Calculated properties

Ti3Fe2Ga (P4/mmm) | r²SCAN | dNN(Ti–Fe): 2.55 angstrom | dNN(Ti–Ga): 2.73 angstrom
Sr₃Co₂TaO₉ (C2) | r2SCAN+U | atomic volume: 12.1 Å^3/atom
SrMnOS (Pnma) | r²SCAN | average net Bader charge per Sr atom: 1.56 e | average net Bader charge per Mn atom: 1.29 e | average net Bader charge per O atom: -1.42 e | average net Bader charge per S atom: -1.42 e
Sr₃Au₂Sb₂ (C2/m) | r2SCAN+rVV10 | average net Bader charge per Sr atom: 1.40 e | average net Bader charge per Au atom: -0.89 e | average net Bader charge per Sb atom: -1.22 e
Na₂U₂SiO₈F₂ (I4₁/amd) | r2SCAN shifted to the HSE06 gap + spin-orbit coupling | ordinary refractive index at 589 nm: 1.80 | refractive index nc at 589 nm: 1.68
Ti₄Nb₂In₃N₃ (C2/c) | r²SCAN | average QTAIM atomic volume of Ti: 10.2 Å3 | average QTAIM atomic volume of Nb: 15.3 Å3 | average QTAIM atomic volume of In: 23.6 Å3 | average QTAIM atomic volume of N: 11.2 Å3
Fr2AgInBr6 (Fm-3m) | HSE | calculated Eg^dir: 1.30 eV | calculated band gap with SOC: 1.27 eV | calculated minimum direct band gap with spin-orbit coupling: 1.27 eV
RbMnOSe (Pmmn) | r²SCAN | E_f: -1.42 eV/atom
YIr₂GaSi (P4/nmm) | r²SCAN | ⟨ε2^inter⟩ (800–2500 nm): 23
CoRuAl₂ (Fm3̄m) | r²SCAN | atomic volume: 12.4 Å^3/atom
Rb2KTmF6 (C2/m) | r²SCAN | electron effective mass m* along a direction tilted 3° from the reciprocal axis a*: 0.52 m_0 | effective mass of electrons along the crystallographic b axis: 0.54 m_0 | me* at 3° from c: 0.56 m_0
Tm₂H₄Se (R3̄m) | r²SCAN | atomic volume: 11.8 Å^3/atom
Ag₈BiSe₆ (R3̄) | r²SCAN | ⟨ε2^inter⟩ (800–2500 nm): 1.7
CaGa2Cl8 (C2/m) | r2SCAN + spin-orbit coupling | Eg (r2SCAN+SOC): 4.73 eV
Sc5Sb3N (P63/mcm) | r²SCAN | Sc 3d partial density of states at the Fermi level per eV per Sc atom: 1.01 | Sb 5s partial density of states at the Fermi level per eV per Sb atom: 0.006 | Sb 5p partial density of states at the Fermi level per eV per Sb atom: 0.072 | N 2p partial density of states at the Fermi level per eV per N atom: 0.075
CaEuPd₄Tl₂ (P6̄m2) | r²SCAN | product of resistivity and electron mean free path along the least favourable axis: 33.2 ×10⁻¹⁶ Ω m² | transport spin polarization: -23 %
Y₃Pd₂Ge₄ (C2/m) | r²SCAN | average QTAIM atomic volume of Y: 15.8 Å3 | average QTAIM atomic volume of Pd: 20.7 Å3 | average QTAIM atomic volume of Ge: 22.9 Å3
TlUCl4 (C2/c) | r2SCAN+U | E_f: -1.85 eV/atom
Ba₅Ag₆ (Cmmm) | r²SCAN | calculated band gap Eg: 0.00 eV
PdBiSb (Pmn2₁) | r2SCAN+rVV10 | Sb 5s PDOS per atom integrated over occupied states: 1.7 | DOS-weighted average of E − EF over occupied Sb 5s states: -9.31 eV | Sb 5p PDOS per atom integrated over occupied states: 3.3 | DOS-weighted average of E − EF over occupied Sb 5p states: -3.09 eV
La₂RhAuC (P4/mmm) | r²SCAN | interband contribution to ε2 at 0.5 eV: 40 | interband contribution to ε2 at 0.75 eV: 19 | interband contribution to ε2 at 1 eV: 18 | interband contribution to ε2 at 1.25 eV: 22 | interband contribution to ε2 at 1.5 eV: 19 | interband contribution to ε2 at 2 eV: 18
SrCo₂Ge₂ (I4/mmm) | r²SCAN | product of resistivity and electron mean free path along the least favourable axis: 31.0 ×10⁻¹⁶ Ω m²
Ni2GeSi (P21/m) | r²SCAN | average net Bader charge per Ni atom: -0.34 e | average net Bader charge per Ge atom: 0.17 e | average net Bader charge per Si atom: 0.51 e
Sr₂Te₂S₅ (P1̄) | r2SCAN+rVV10 | E_f: -1.05 eV/atom
LiAu₃TiTe₄ (P4̄3m) | r2SCAN+rVV10 | dNN(Ti–Te): 2.69 angstrom | dNN(Au–Te): 2.71 angstrom | dNN(Li–Te): 2.77 angstrom
MoCrSi₄ (C2/m) | r²SCAN | dNN(Si–Si): 2.50 angstrom | dNN(Cr–Si): 2.51 angstrom | dNN(Mo–Si): 2.58 angstrom
Pd6PtAu5 (Immm) | r²SCAN | dNN(Pd–Pt): 2.79 angstrom | dNN(Pd–Au): 2.80 angstrom
YAg2Ga2 (P4/nmm) | r²SCAN | average QTAIM atomic volume of Y: 17.2 Å3 | average QTAIM atomic volume of Ag: 22.1 Å3 | average QTAIM atomic volume of Ga: 18.5 Å3
TlV₃O₈ (P2₁/m) | HSE | calculated band gap Eg: 2.86 eV
Gd₃BiO₇ (Cmcm) | r²SCAN | electron effective mass m*: 0.73 m_0
PdAl₃ (Pnma) | r²SCAN | real dielectric function ε1(633 nm): 0.62 | imaginary part of the dielectric constant at a wavelength of 633 nm: 27
Mg₁₄NiCoO₁₆ (P4/mmm) | r2SCAN+U | Co quadrupolar coupling magnitude: 109 MHz | highest zero-field quadrupole resonance frequency of the Co nuclei: 23.4 MHz